formula  space group  method  result
Tl4Y3InS8  R-3m  r2SCAN+rVV10  mean atomic volume 25.4 Å3/atom
Ca2Ag4In3  Cmce  r²SCAN  calculated band gap 0.00 eV
C12H30N4O4  P-1  r2SCAN+rVV10 shifted to the HSE06 gap  n(0) 1.58; high-frequency relative permittivity 2.50; refractive index at 589 nm 1.60; long-wavelength refractive-index anisotropy 0.078; refractive-index anisotropy at 589 nm 0.083; Abbe's number 63
KCuMnBr5  C2/c  r2SCAN+U+rVV10  magnetization 0.20 T; spin polarisation P(E_F) 100 %
Zr5Pd  P4/mmm  r²SCAN  ε_2^inter(3 eV) 14; ε_2^inter(5 eV) 8.7
K5HF4  R-3m  r²SCAN  average Bader charge of K 0.85 e; average Bader charge of H -0.77 e; average Bader charge of F -0.87 e
Y5AuZn4  P4/mmm  r²SCAN  elastic shear modulus 38.2 GPa; tensile modulus 96.9 GPa; Poisson ratio (ν) 0.27; mass per unit volume 6.60 g cm⁻³; hydrostatic bulk modulus 70.0 GPa; universal elastic anisotropy (A_U) 0.35
BiRh2Te3  P-3m1  r2SCAN+rVV10  ε_2^inter(0.5 eV) 169; ε_2^inter(0.75 eV) 103; ε_2^inter(1 eV) 49; ε_2^inter(1.25 eV) 31; ε_2^inter(1.5 eV) 21; ε_2^inter(2 eV) 20
Ce2CoTiS5  Cmc21  r²SCAN  size of the Ti NMR quadrupolar coupling C_Q 7.69 MHz; highest-frequency Ti NQR line 1.53 MHz
BaCuTaS4  P2_1/m  r2SCAN+rVV10  size of the Cu NMR quadrupolar coupling C_Q 14.8 MHz; highest-frequency Cu NQR line 7.42 MHz; V_zz at the Ta nucleus -16.1 ×10²¹ V/m²; η of the EFG at Ta 0.37; size of the Ta NMR quadrupolar coupling C_Q 1235 MHz; highest-frequency Ta NQR line 261 MHz
LaIr2Sn2  I4/mmm  r²SCAN  Sn 5s orbital occupancy per atom 1.3; occupied Sn 5s band centre relative to E_F -8.15 eV; Sn 5p orbital occupancy per atom 2.6; occupied Sn 5p band centre relative to E_F -3.68 eV
CuNi2Fe3(PO4)6  R3  r2SCAN+U  Cu magnetic moment -1.08 μ_B